Compound  System  Method  Remark  Result
gas-phase reaction Sb(NEt2)3 + H2O → Sb(NEt2)2(OH) + HNEt2  -  ωB97M(2)//PBE0-D3(BJ)  not checked against measurements; the barrier from the reactants' complex may be much higher  ΔH^‡ at 298 K for one step, referenced to isolated reactants 20.5 kJ/mol
gas-phase reaction MoOF4 + SiF(OH)(OSiH3)2 → MoO(OSiF(OSiH3)2)F3 + HF  second reactant: a molecular model of a silanol beside a fluoride; surface modeled: silica  PBE0-D3(BJ)//ωB97X-D3(BJ) (ωB97X-V for some structures)  not checked against measurements  ΔH‡(298 K) relative to separated reactants on the singlet surface 11.0 kJ/mol
the gas-phase reaction SbH2(NCO) → SbH + HNCO  -  PBE0-D3(BJ)  not checked against measurements; the products need a change of spin  enthalpy of activation at 298 K (one step) 191.1 kJ/mol; entropy of activation at 298 K and 1 bar (one step) 1 J/(mol K)
gas-phase reaction SiMe3(OMe) + HF → SiMe2F(OMe) + CH4  -  ωB97M(2)//PBE0-D3(BJ)  not checked against measurements; the barrier from the reactants' complex may be much higher  ΔH^‡ at 298 K for one step, referenced to isolated reactants 132.4 kJ/mol
Pt(CH3)2(CO) + Si2H6 → Pt(SiH3)2(CH3)2(CO) (gas phase, oxidative addition)  -  CCSD(T)//ωB97X-D3(BJ)  the same calculation in ωB97M-V missed its lab check on activation energies; its basis overbinds saddles with such heavy atoms, so the barrier is probably too low  ΔH‡(298 K) relative to separated reactants on the singlet surface -49.4 kJ/mol
gas-phase reaction HfCp2Cl2 + cyclo[NHSiH2NHSiH2] → Hf(NHSiH2NHSiH2(cyclo[CHCHCHCHCH]))CpCl2  second reactant: a molecular model of a silazane ring of two Si; surface modeled: silicon nitride  r²SCAN-D4//ωB97X-D3(BJ)  not checked against measurements; a structure keeps a stray imaginary mode  ΔH‡(298 K) relative to separated reactants on the singlet surface 84.2 kJ/mol
the gas-phase reaction Co(MeCp)(cod) + NH3 → Co(NH2)(cod) + MeCpH  cod: 1,5-cyclooctadiene  ωB97M-V//PBE0-D3(BJ)  not checked against measurements; the products need a change of spin; the barrier from the reactants' complex may be much higher  ΔH^‡ at 298 K for one step, referenced to isolated reactants 209.3 kJ/mol; single-step activation free energy from separated reactants at 298 K and 1 bar 250 kJ/mol; single-step activation free energy from separated reactants at 500 K and 1 bar 279 kJ/mol; single-step activation free energy from separated reactants at 700 K and 1 bar 308 kJ/mol
gas-phase reaction vtms → SiH(CH3)3 + C2H2  vtms: vinyltrimethylsilane, SiC5H12  ωB97M(2)//PBE0-D3(BJ)  the same calculation in ωB97M-V missed its lab check on main-group barriers  activation enthalpy at 298 K (one step) 378.6 kJ/mol